Calculated properties

At the DD-PBE0 on HSE06 geometries level, a vacancy of Si next to a vacancy of Si in diamond cubic Si in Fd-3m (charge -1, spin 1/2, about Cs symmetry, nucleus: Si with 4 Si at 2.35 to 2.37 Å, 8.86 Å from the atom with the most spin, mean of 2 alike) (remark: the ground state is unsure; may not be the lowest state of this charge; may be spin-contaminated; not the lowest state that a search found) shows a site spin magnetisation (Voronoi-cell integration) of -0.025 electrons.